First-principles data

When tetragonal CaLa9Y2 [P4/mmm] is calculated with r2SCAN meta-GGA, the density of states N(E) averaged over approximately E_F ± 0.4 eV is 1.471 states/eV per atom.

We ran DFT (PBEsol) on a neutral titanium-on-manganese antisite (TiMn) in cubic TiMnRuSi [F-43m] (32 atoms/cell) and found that its density of states N(E) averaged over approximately E_F ± 0.4 eV is 0.867 states/eV per atom, its spin polarisation near the Fermi level is -22.51 %, its total spin moment m_s of the cell is 2.454 Bohr magnetons and its largest on-site spin moment is 0.394 Bohr magnetons.

When a neutral Sr vacancy in Sr2Au4InGa3 [P-4m2] (30-atom cell) is calculated with r²SCAN+SOC, the density of states N(E) averaged over approximately E_F ± 0.4 eV is 0.427 states/eV per atom.

When trigonal Ba3Cu4P4 [P-3m1] is calculated with HSE06 hybrid DFT, the density of states N(E) averaged over approximately E_F ± 0.4 eV is 0.327 states/eV per atom.

We ran HSE06 hybrid DFT on a neutral Pt vacancy in SrPtAl6 [P4/mmm] (32-atom cell) and found that its density of states N(E) averaged over approximately E_F ± 0.4 eV is 0.257 states/eV per atom.

We ran r²SCAN+SOC on a neutral yttrium-on-zinc antisite (YZn) in trigonal YRhZn [P31m] (27 atoms/cell) and found that its density of states N(E) averaged over approximately E_F ± 0.4 eV is 0.519 states/eV per atom.

When In substituting for Si in Ta2Si [I4/mcm] (1 in 8) is calculated with r²SCAN+SOC, the density of states N(E) averaged over approximately E_F ± 0.4 eV is 0.506 states/eV per atom.

We ran HSE06 hybrid DFT on LaCu7O12 [Im-3] and found that its density of states N(E) averaged over approximately E_F ± 0.4 eV is 0.245 states/eV per atom.

We ran optPBE-vdW on a hafnium-on-tantalum substitution (HfTa) (site 1 of 2) in monoclinic Ta3Nb8 [C2/m] (16.7% Hf substitution) and found that its density of states N(E) averaged over approximately E_F ± 0.4 eV is 1.431 states/eV per atom.

When a niobium-on-titanium substitution (NbTi) in rhombohedral CaTiSb2 [R-3m] (1 out of 7) is calculated with BEEF-vdW, the density of states N(E) averaged over approximately E_F ± 0.4 eV is 0.534 states/eV per atom.

When a neutral vacant gallium site (VGa) (8-fold site) in hexagonal BaMg6Ga4 [P-6m2] (33 atoms/cell) is calculated with r2SCAN meta-GGA, the density of states N(E) averaged over approximately E_F ± 0.4 eV is 0.312 states/eV per atom.

We ran r2SCAN meta-GGA on orthorhombic V3SiC [Cmcm] and found that its density of states N(E) averaged over approximately E_F ± 0.4 eV is 0.586 states/eV per atom.